Computed values

HSE06 on r2SCAN geometries predicts that an In atom (neighbours O at 2.14, 2.17, 2.18, 2.22, 2.28 and 2.36 Å; nearest metal Zn at 3.12 Å; 5.7 Å from the defect) at an O vacancy (charge +1; the missing O was bonded to 3 In and 1 Ga; nearest metals In at 2.0 Å, In at 2.1 Å, In at 2.4 Å, Ga at 2.4 Å and Ga at 2.9 Å) in InGaZnO$_4$ (amorphous) (remark: not checked against measurements; a learned potential made the glass; this method's Ga and In couplings were 30 to 70% too small in two measured radicals; the isotropic part lacks core polarization; this form is never the stable one in HSE06) has an isotropic ¹¹⁵In hyperfine coupling of 72.8 MHz, a principal ¹¹⁵In hyperfine value (smallest in size) of 69.7 MHz, a principal ¹¹⁵In hyperfine value (middle in size) of 69.9 MHz and a principal ¹¹⁵In hyperfine value (largest in size) of 78.8 MHz.
HSE06 on r2SCAN geometries predicts that an In atom (neighbours O at 2.15, 2.16, 2.18, 2.19 and 2.24 Å; nearest metal Zn at 3.00 Å; 3.81 Å from the defect) at an O vacancy (charge +1; the missing O was bonded to 3 In and 1 Zn; nearest metals In at 1.8 Å, In at 2.2 Å, Zn at 2.2 Å, In at 2.8 Å and In at 3.6 Å) in amorphous In-Zn oxide (In:Zn = 2:1) (remark: not checked against measurements; a learned potential made the glass; it may ionize in a larger cell; this method's Ga and In couplings were 30 to 70% too small in two measured radicals; the isotropic part lacks core polarization; this form is never the stable one in HSE06) has an isotropic ¹¹⁵In hyperfine coupling of 74.3 MHz, a principal ¹¹⁵In hyperfine value (smallest in size) of 73.0 MHz, a principal ¹¹⁵In hyperfine value (middle in size) of 73.5 MHz and a principal ¹¹⁵In hyperfine value (largest in size) of 76.5 MHz.
r²SCAN predicts that an In atom (neighbours O at 2.11, 2.14, 2.14, 2.17 and 2.27 Å; H at 2.18 Å; nearest metal Zn at 3.03 Å; 2.18 Å from the defect) at interstitial H (charge 0; as H on metal; nearest metals Zn at 1.7 Å, In at 2.2 Å, Zn at 2.3 Å, Zn at 2.7 Å and In at 3.2 Å) in amorphous In-Zn mixed oxide with a molar In-to-Zn ratio of 1:2 (remark: a learned potential made the glass; the structure isn't a minimum in HSE06; this method's Ga and In couplings were 30 to 70% too small in two measured radicals; the isotropic part lacks core polarization; this form is never the stable one in HSE06) has an isotropic ¹¹⁵In hyperfine coupling of -152 MHz, a principal ¹¹⁵In hyperfine value (smallest in size) of -145 MHz, a principal ¹¹⁵In hyperfine value (middle in size) of -154 MHz and a principal ¹¹⁵In hyperfine value (largest in size) of -156 MHz.
HSE06 on r2SCAN geometries predicts that an In atom (neighbours O at 2.07, 2.14, 2.28 and 2.29 Å; nearest metal In at 2.98 Å; 1.96 Å from the defect) with the most spin in its sphere at an O vacancy (charge +1; the missing O was bonded to 3 In and 1 Ga; nearest metals In at 2.0 Å, In at 2.2 Å, In at 2.3 Å, Ga at 2.9 Å and Zn at 3.2 Å) in amorphous phase of In-Ga-Zn-O with 3:1:2 cation stoichiometry (remark: not checked against measurements; a learned potential made the glass; this method's Ga and In couplings were 30 to 70% too small in two measured radicals; the isotropic part lacks core polarization; this form is never the stable one in HSE06) has an isotropic ¹¹⁵In hyperfine coupling of 2720 MHz, a principal ¹¹⁵In hyperfine value (smallest in size) of 2647 MHz, a principal ¹¹⁵In hyperfine value (middle in size) of 2651 MHz and a principal ¹¹⁵In hyperfine value (largest in size) of 2862 MHz.
HSE06 on r2SCAN geometries predicts that an In atom (neighbours O at 2.07, 2.11, 2.11, 2.18, 2.40 and 2.44 Å; nearest metal In at 3.12 Å; 4.98 Å from the defect) at an O vacancy holding one H (charge 0; as H on metal; the missing O was bonded to 3 In and 1 Zn; nearest metals Zn at 2.1 Å, In at 2.1 Å, In at 2.2 Å, In at 2.4 Å and In at 3.4 Å) in amorphous In-Zn mixed oxide with a molar In-to-Zn ratio of 5:1 (remark: not checked against measurements; a learned potential made the glass; it may ionize in a larger cell; this method's Ga and In couplings were 30 to 70% too small in two measured radicals; the isotropic part lacks core polarization; this form is never the stable one in HSE06) has an isotropic ¹¹⁵In hyperfine coupling of 63.4 MHz, a principal ¹¹⁵In hyperfine value (smallest in size) of 61.9 MHz, a principal ¹¹⁵In hyperfine value (middle in size) of 62.0 MHz and a principal ¹¹⁵In hyperfine value (largest in size) of 66.4 MHz.
r²SCAN gives an In atom (neighbours O at 2.07, 2.07, 2.16, 2.19 and 2.26 Å; nearest metal Ga at 3.02 Å; 2.3 Å from the defect) at an O vacancy (charge +1; the missing O was bonded to 1 In and 2 Ga; nearest metals Ga at 1.8 Å, In at 2.3 Å, Ga at 2.6 Å, Ga at 3.4 Å and Ga at 3.8 Å) in amorphous phase of In-Ga-Zn-O with 2:3:1 cation stoichiometry (remark: not checked against measurements; a learned potential made the glass; this method's Ga and In couplings were 30 to 70% too small in two measured radicals; the isotropic part lacks core polarization; this form is never the stable one in HSE06) an isotropic ¹¹⁵In hyperfine coupling of 379 MHz, a principal ¹¹⁵In hyperfine value (smallest in size) of 367 MHz, a principal ¹¹⁵In hyperfine value (middle in size) of 369 MHz and a principal ¹¹⁵In hyperfine value (largest in size) of 401 MHz.
HSE06 on r2SCAN geometries gives an In atom (neighbours O at 2.03, 2.13, 2.15, 2.17 and 2.24 Å; nearest metal Ga at 3.17 Å; 4.13 Å from the defect) at an O vacancy (charge +1; the missing O was bonded to 1 In, 2 Ga and 1 Zn; nearest metals Ga at 1.9 Å, Zn at 2.0 Å, In at 2.3 Å, Ga at 2.5 Å and Ga at 3.1 Å) in amorphous phase of In-Ga-Zn-O with 1:2:1 cation stoichiometry (remark: not checked against measurements; a learned potential made the glass; this method's Ga and In couplings were 30 to 70% too small in two measured radicals; the isotropic part lacks core polarization; this form is never the stable one in HSE06) an isotropic ¹¹⁵In hyperfine coupling of 126 MHz, a principal ¹¹⁵In hyperfine value (smallest in size) of 124 MHz, a principal ¹¹⁵In hyperfine value (middle in size) of 125 MHz and a principal ¹¹⁵In hyperfine value (largest in size) of 130 MHz.
r²SCAN gives an In atom (neighbours O at 2.16, 2.17, 2.18, 2.20 and 2.31 Å; nearest metal Ga at 2.97 Å; 2.13 Å from the defect) at an O vacancy (charge +1; the missing O was bonded to 1 In, 1 Ga and 2 Zn; nearest metals Ga at 1.6 Å, In at 2.1 Å, Zn at 2.2 Å, Zn at 2.9 Å and Zn at 2.9 Å) in amorphous phase of In-Ga-Zn-O with 5:1:6 cation stoichiometry (remark: not checked against measurements; a learned potential made the glass; it may ionize in a larger cell; this method's Ga and In couplings were 30 to 70% too small in two measured radicals; the isotropic part lacks core polarization; this form is never the stable one in HSE06) an isotropic ¹¹⁵In hyperfine coupling of 1324 MHz, a principal ¹¹⁵In hyperfine value (smallest in size) of 1272 MHz, a principal ¹¹⁵In hyperfine value (middle in size) of 1274 MHz and a principal ¹¹⁵In hyperfine value (largest in size) of 1427 MHz.
HSE06 on r2SCAN geometries gives an In atom (neighbours O at 2.08, 2.11, 2.11, 2.14, 2.26 and 2.27 Å; nearest metal Ga at 3.08 Å; 5.13 Å from the defect) at an O vacancy holding one H (charge 0; as H on metal; the missing O was bonded to 1 In, 1 Ga and 1 Zn; nearest metals Zn at 1.8 Å, Ga at 1.8 Å, In at 2.5 Å, Ga at 3.1 Å and Zn at 3.2 Å) in amorphous phase of In-Ga-Zn-O with 1:3:2 cation stoichiometry (remark: not checked against measurements; a learned potential made the glass; this method's Ga and In couplings were 30 to 70% too small in two measured radicals; the isotropic part lacks core polarization; this form is never the stable one in HSE06) an isotropic ¹¹⁵In hyperfine coupling of 69.5 MHz, a principal ¹¹⁵In hyperfine value (smallest in size) of 66.4 MHz, a principal ¹¹⁵In hyperfine value (middle in size) of 66.7 MHz and a principal ¹¹⁵In hyperfine value (largest in size) of 75.5 MHz.
r²SCAN predicts that an In atom (neighbours O at 2.11, 2.12, 2.17, 2.20 and 2.21 Å; nearest metal Ga at 3.10 Å; 4.76 Å from the defect) at an O vacancy holding one H (charge 0; as H on metal; the missing O was bonded to 1 In, 1 Ga and 1 Zn; nearest metals Zn at 2.0 Å, Ga at 2.2 Å, In at 2.2 Å, Ga at 3.0 Å and Zn at 3.5 Å) in amorphous In-Ga-Zn oxide (In:Ga:Zn = 2:1:1) (remark: not checked against measurements; a learned potential made the glass; the structure isn't a minimum in HSE06; it may ionize in a larger cell; this method's Ga and In couplings were 30 to 70% too small in two measured radicals; the isotropic part lacks core polarization; this form is never the stable one in HSE06) has an isotropic ¹¹⁵In hyperfine coupling of 137 MHz, a principal ¹¹⁵In hyperfine value (smallest in size) of 125 MHz, a principal ¹¹⁵In hyperfine value (middle in size) of 126 MHz and a principal ¹¹⁵In hyperfine value (largest in size) of 158 MHz.
LAK on r2SCAN geometries gives an In atom (neighbours O at 2.07, 2.07, 2.16, 2.19 and 2.37 Å; nearest metal In at 3.32 Å; 2.62 Å from the defect) at an O vacancy (charge +1; the missing O was bonded to 4 In; nearest metals In at 2.1 Å, In at 2.2 Å, In at 2.6 Å, In at 2.6 Å and In at 3.7 Å) in amorphous phase of In-Ga-Zn-O with 3:1:1 cation stoichiometry (remark: not checked against measurements; a learned potential made the glass; the structure isn't a minimum in HSE06; it may ionize in a larger cell; the isotropic part lacks core polarization; this form is never the stable one in HSE06) an isotropic ¹¹⁵In hyperfine coupling of 95.0 MHz, a principal ¹¹⁵In hyperfine value (smallest in size) of 92.0 MHz, a principal ¹¹⁵In hyperfine value (middle in size) of 94.0 MHz and a principal ¹¹⁵In hyperfine value (largest in size) of 99.0 MHz.
HSE06 on r2SCAN geometries predicts that an In atom (neighbours O at 2.06, 2.12, 2.17, 2.19, 2.30 and 2.45 Å; nearest metal In at 3.16 Å; 5.32 Å from the defect) at an O vacancy (charge +1; the missing O was bonded to 2 In and 1 Ga; nearest metals In at 2.0 Å, Ga at 3.1 Å, In at 3.1 Å, Ga at 3.2 Å and Ga at 3.2 Å) in amorphous In-Ga mixed oxide with a molar In-to-Ga ratio of 1:1 (remark: not checked against measurements; a learned potential made the glass; this method's Ga and In couplings were 30 to 70% too small in two measured radicals; the isotropic part lacks core polarization; this form is never the stable one in HSE06) has an isotropic ¹¹⁵In hyperfine coupling of 51.9 MHz, a principal ¹¹⁵In hyperfine value (smallest in size) of 51.2 MHz, a principal ¹¹⁵In hyperfine value (middle in size) of 51.6 MHz and a principal ¹¹⁵In hyperfine value (largest in size) of 53.0 MHz.
r²SCAN gives an In atom (neighbours O at 2.10, 2.11, 2.12, 2.14 and 2.23 Å; nearest metal Ga at 3.05 Å; 2.47 Å from the defect) at interstitial H (charge 0; as H on metal; nearest metals Ga at 1.9 Å, In at 2.4 Å, In at 2.5 Å, In at 2.6 Å and Ga at 2.9 Å) in amorphous In-Ga-Zn oxide (In:Ga:Zn = 3:2:1) (remark: a learned potential made the glass; this method's Ga and In couplings were 30 to 70% too small in two measured radicals; the isotropic part lacks core polarization; this form is never the stable one in HSE06) an isotropic ¹¹⁵In hyperfine coupling of -132 MHz, a principal ¹¹⁵In hyperfine value (smallest in size) of -130 MHz, a principal ¹¹⁵In hyperfine value (middle in size) of -132 MHz and a principal ¹¹⁵In hyperfine value (largest in size) of -135 MHz.
r²SCAN predicts that an In atom (neighbours O at 2.04, 2.07, 2.12 and 2.17 Å; nearest metal Zn at 2.95 Å; 2.57 Å from the defect) at an O vacancy (charge +1; the missing O was bonded to 4 In; nearest metals In at 2.0 Å, In at 2.3 Å, In at 2.4 Å, In at 2.6 Å and In at 3.7 Å) in amorphous phase of In-Ga-Zn-O with 5:1:3 cation stoichiometry (remark: not checked against measurements; a learned potential made the glass; it may ionize in a larger cell; this method's Ga and In couplings were 30 to 70% too small in two measured radicals; the isotropic part lacks core polarization; this form is never the stable one in HSE06) has an isotropic ¹¹⁵In hyperfine coupling of 67.9 MHz, a principal ¹¹⁵In hyperfine value (smallest in size) of 66.0 MHz, a principal ¹¹⁵In hyperfine value (middle in size) of 66.2 MHz and a principal ¹¹⁵In hyperfine value (largest in size) of 71.6 MHz.
LAK on r2SCAN geometries predicts that an In atom (neighbours O at 2.07, 2.11, 2.13, 2.16 and 2.39 Å; H at 2.43 Å; nearest metal Zn at 2.99 Å; 2.43 Å from the defect) at interstitial H (charge 0; as H on metal; nearest metals Zn at 1.7 Å, In at 2.1 Å, In at 2.4 Å, In at 3.0 Å and In at 3.3 Å) in amorphous In-Zn mixed oxide with a molar In-to-Zn ratio of 1:1 (remark: a learned potential made the glass; the structure isn't a minimum in HSE06; the isotropic part lacks core polarization; this form is never the stable one in HSE06) has an isotropic ¹¹⁵In hyperfine coupling of -69.7 MHz, a principal ¹¹⁵In hyperfine value (smallest in size) of -67.2 MHz, a principal ¹¹⁵In hyperfine value (middle in size) of -68.6 MHz and a principal ¹¹⁵In hyperfine value (largest in size) of -73.4 MHz.
HSE06 on r2SCAN geometries predicts that an In atom (neighbours O at 2.06, 2.08, 2.17, 2.19 and 2.24 Å; nearest metal In at 3.09 Å; 2.48 Å from the defect) at interstitial H (charge 0; as H on metal; nearest metals In at 2.0 Å, In at 2.2 Å, Ga at 2.3 Å, In at 2.5 Å and In at 3.3 Å) in amorphous In-Ga-Zn oxide (In:Ga:Zn = 4:2:3) (remark: a learned potential made the glass; this method's Ga and In couplings were 30 to 70% too small in two measured radicals; the isotropic part lacks core polarization; this form is never the stable one in HSE06) has an isotropic ¹¹⁵In hyperfine coupling of -57.8 MHz, a principal ¹¹⁵In hyperfine value (smallest in size) of -55.9 MHz, a principal ¹¹⁵In hyperfine value (middle in size) of -57.8 MHz and a principal ¹¹⁵In hyperfine value (largest in size) of -59.6 MHz.
LAK on r2SCAN geometries predicts that an In atom (neighbours O at 2.11, 2.20, 2.20, 2.23, 2.24 and 2.33 Å; nearest metal Ga at 3.26 Å; 4.68 Å from the defect) at an O vacancy (charge +1; the missing O was bonded to 1 In, 2 Ga and 1 Zn; nearest metals In at 2.1 Å, Ga at 2.4 Å, Zn at 2.6 Å, Ga at 2.8 Å and Zn at 3.2 Å) in amorphous phase of In-Ga-Zn-O with 1:4:1 cation stoichiometry (remark: not checked against measurements; a learned potential made the glass; the isotropic part lacks core polarization; this form is never the stable one in HSE06) has an isotropic ¹¹⁵In hyperfine coupling of 75.0 MHz, a principal ¹¹⁵In hyperfine value (smallest in size) of 75.0 MHz, a principal ¹¹⁵In hyperfine value (middle in size) of 75.0 MHz and a principal ¹¹⁵In hyperfine value (largest in size) of 76.0 MHz.
LAK on r2SCAN geometries gives an In atom (neighbours O at 2.13, 2.16, 2.20, 2.25 and 2.39 Å; nearest metal Ga at 3.00 Å; 2.0 Å from the defect) with the most spin in its sphere at an O vacancy (charge +1; the missing O was bonded to 1 In and 2 Ga; nearest metals In at 2.0 Å, Ga at 2.0 Å, Ga at 3.1 Å, Ga at 3.1 Å and Ga at 3.5 Å) in amorphous In-Ga mixed oxide with a molar In-to-Ga ratio of 1:5 (remark: not checked against measurements; a learned potential made the glass; the isotropic part lacks core polarization; this form is never the stable one in HSE06) an isotropic ¹¹⁵In hyperfine coupling of 2885 MHz, a principal ¹¹⁵In hyperfine value (smallest in size) of 2822 MHz, a principal ¹¹⁵In hyperfine value (middle in size) of 2826 MHz and a principal ¹¹⁵In hyperfine value (largest in size) of 3008 MHz.
r²SCAN gives an In atom (neighbours O at 2.06, 2.15, 2.19, 2.23, 2.25 and 2.34 Å; nearest metal Zn at 3.01 Å; 4.73 Å from the defect) at an O vacancy (charge +1; the missing O was bonded to 2 In and 2 Zn; nearest metals In at 2.0 Å, Zn at 2.0 Å, In at 2.5 Å, Zn at 2.6 Å and Zn at 3.5 Å) in amorphous phase of In-Ga-Zn-O with 1:1:2 cation stoichiometry (remark: not checked against measurements; a learned potential made the glass; this method's Ga and In couplings were 30 to 70% too small in two measured radicals; the isotropic part lacks core polarization; this form is never the stable one in HSE06) an isotropic ¹¹⁵In hyperfine coupling of 54.2 MHz, a principal ¹¹⁵In hyperfine value (smallest in size) of 53.7 MHz, a principal ¹¹⁵In hyperfine value (middle in size) of 53.8 MHz and a principal ¹¹⁵In hyperfine value (largest in size) of 55.3 MHz.
r²SCAN gives an In atom (neighbours O at 2.11, 2.13, 2.13 and 2.19 Å; nearest metal In at 3.25 Å; 2.06 Å from the defect) with the most spin in its sphere at an O vacancy (charge +1; the missing O was bonded to 4 In; nearest metals In at 2.1 Å, In at 2.1 Å, In at 2.4 Å, In at 2.4 Å and Ga at 3.8 Å) in amorphous In-Ga mixed oxide with a molar In-to-Ga ratio of 2:1 (remark: not checked against measurements; a learned potential made the glass; it may ionize in a larger cell; this method's Ga and In couplings were 30 to 70% too small in two measured radicals; the isotropic part lacks core polarization) an isotropic ¹¹⁵In hyperfine coupling of 1773 MHz, a principal ¹¹⁵In hyperfine value (smallest in size) of 1723 MHz, a principal ¹¹⁵In hyperfine value (middle in size) of 1727 MHz and a principal ¹¹⁵In hyperfine value (largest in size) of 1867 MHz.
r²SCAN gives an In atom (neighbours O at 2.09, 2.10, 2.16, 2.17 and 2.18 Å; nearest metal Zn at 2.94 Å; 3.63 Å from the defect) at interstitial H (charge 0; as H on metal; nearest metals Zn at 1.7 Å, In at 2.5 Å, In at 2.7 Å, Zn at 2.9 Å and In at 3.1 Å) in amorphous In-Ga-Zn oxide (In:Ga:Zn = 4:1:1) (remark: a learned potential made the glass; the structure isn't a minimum in HSE06; this method's Ga and In couplings were 30 to 70% too small in two measured radicals; the isotropic part lacks core polarization; this form is never the stable one in HSE06) an isotropic ¹¹⁵In hyperfine coupling of -34.8 MHz, a principal ¹¹⁵In hyperfine value (smallest in size) of -33.9 MHz, a principal ¹¹⁵In hyperfine value (middle in size) of -34.8 MHz and a principal ¹¹⁵In hyperfine value (largest in size) of -35.5 MHz.
HSE06 on r2SCAN geometries predicts that an In atom (neighbours O at 2.08, 2.10, 2.12, 2.16 and 2.36 Å; H at 2.41 Å; nearest metal Ga at 3.06 Å; 2.41 Å from the defect) at interstitial H (charge 0; as H on metal; nearest metals Zn at 1.8 Å, Zn at 2.0 Å, In at 2.4 Å, Zn at 2.6 Å and In at 3.0 Å) in amorphous phase of In-Ga-Zn-O with 1:1:4 cation stoichiometry (remark: a learned potential made the glass; the structure isn't a minimum in HSE06; this method's Ga and In couplings were 30 to 70% too small in two measured radicals; the isotropic part lacks core polarization; this form is never the stable one in HSE06) has an isotropic ¹¹⁵In hyperfine coupling of -105 MHz, a principal ¹¹⁵In hyperfine value (smallest in size) of -100 MHz, a principal ¹¹⁵In hyperfine value (middle in size) of -107 MHz and a principal ¹¹⁵In hyperfine value (largest in size) of -108 MHz.
HSE06 on r2SCAN geometries predicts that an In atom (neighbours O at 2.08, 2.09, 2.17, 2.17, 2.25 and 2.33 Å; nearest metal Ga at 3.38 Å; 4.96 Å from the defect) at an O vacancy (charge +1; the missing O was bonded to 2 In and 1 Ga; nearest metals Ga at 1.8 Å, In at 2.1 Å, In at 2.7 Å, In at 2.9 Å and In at 3.7 Å) in amorphous In-Ga mixed oxide with a molar In-to-Ga ratio of 3:1 (remark: not checked against measurements; a learned potential made the glass; this method's Ga and In couplings were 30 to 70% too small in two measured radicals; the isotropic part lacks core polarization; this form is never the stable one in HSE06) has an isotropic ¹¹⁵In hyperfine coupling of 65.9 MHz, a principal ¹¹⁵In hyperfine value (smallest in size) of 63.0 MHz, a principal ¹¹⁵In hyperfine value (middle in size) of 63.8 MHz and a principal ¹¹⁵In hyperfine value (largest in size) of 70.9 MHz.
HSE06 on r2SCAN geometries gives an In atom (neighbours O at 2.11, 2.11, 2.13, 2.13 and 2.18 Å; nearest metal Zn at 3.00 Å; 3.53 Å from the defect) at interstitial H (charge 0; as H on metal; nearest metals Zn at 1.7 Å, Zn at 2.1 Å, Zn at 2.5 Å, Zn at 2.8 Å and Zn at 3.1 Å) in amorphous In-Zn oxide (In:Zn = 1:3) (remark: a learned potential made the glass; the structure isn't a minimum in HSE06; this method's Ga and In couplings were 30 to 70% too small in two measured radicals; the isotropic part lacks core polarization; this form is never the stable one in HSE06) an isotropic ¹¹⁵In hyperfine coupling of -19.9 MHz, a principal ¹¹⁵In hyperfine value (smallest in size) of -19.4 MHz, a principal ¹¹⁵In hyperfine value (middle in size) of -19.8 MHz and a principal ¹¹⁵In hyperfine value (largest in size) of -20.5 MHz.